Simulation summary

| Crystal | Symmetry | Case | Theory | Calculated bandgap [eV] |
|---|---|---|---|---|
| Ti$_{5}$ScN$_{6}$ | C2/m, monoclinic | at 8 GPa | DFT (r2SCAN) | 0.00 |
| CaTiPb2O6 | P4mm | - | DFT-PBEsol | 0.58 |
| SnZnPb$_{2}$Se$_{2}$S$_{2}$ | Pm, monoclinic | - | hybrid DFT (HSE06) | 0.30 |
| TaLu$_{2}$LaO$_{7}$ | Cmcm, orthorhombic | ε$_{biax}$ = +1.5% in the (001) plane | hybrid DFT (HSE06) | 5.10 |